InLa14Sn [No. 123], neutral lanthanum vacancy (V_La) (site 2 of 5), simulation box of 32 atoms; r²SCAN; average outward movement of the atoms coordinating the defect site: -0.029 Å; greatest distance moved by any host atom: 0.249 Å
Al2As7Ga2In3 [No. 119], neutral aluminum vacancy (V_Al), simulation box of 28 atoms; GGA-PBEsol; average outward movement of the atoms coordinating the defect site: -0.282 Å; greatest distance moved by any host atom: 0.372 Å